DFT results

According to HISS, Vac_Si–B_Si in zinc-blende SiGe (ordered compound, not a random alloy, M_tot(q = 0) = 1 μB, M_tot(q = -1) = 2 μB) (remark: the spin is unsure; from an extrapolated curve; such barriers missed their lab check, and real ones can be far lower) has a height of the crossing point above the initial-state minimum in the configuration coordinate diagram, hole capture at q = -1 of 0.37 eV.

At the HISS level, F_i–Se_Si in silicon (Si) (spin magnetic moments of 0 and 1 μB in charge states +1 and 0, respectively) (remark: it has rearranged away from the named sites; such barriers missed their lab check, and real ones can be far lower) shows a classical electron-capture energy barrier from the crossing of the configuration-coordinate curves, initial charge +1 of 0.03 eV and a nonradiative electron capture barrier in the Marcus approximation, charge state +1 before capture of 0.02 eV.

According to HISS, C on O's site next to a vacancy of O in beta-Ga2O3 (space group C2/m) (on the O site with 4 Ga neighbours at a mean 2.01 Å and the O site with 3 Ga neighbours at a mean 1.87 Å, net spin 0 μB at charge +2 and 1 μB at charge +1, in a metastable form at charge +1) (remark: one charge is never the lowest (negative U); one vibration describes it poorly; the host also self-traps holes; such barriers missed their lab check, and real ones can be far lower) has a height of the crossing point above the initial-state minimum in the configuration coordinate diagram, hole capture at q = +1 of 0.95 eV.

At the HSE06 hybrid DFT level, Ni on Y's site in cubic Y2O3 (space group Ia-3) (on the Y site with 6 O neighbours at a mean 2.28 Å, net spin 2 μB at charge -1 and 1 μB at charge -2, in a metastable form at charge -2) (remark: a real capture probably passes through an excited state; one vibration describes it poorly; such barriers missed their lab check, and real ones can be far lower) shows a classical electron-capture energy barrier from the crossing of the configuration-coordinate curves, initial charge -1 of 0.20 eV.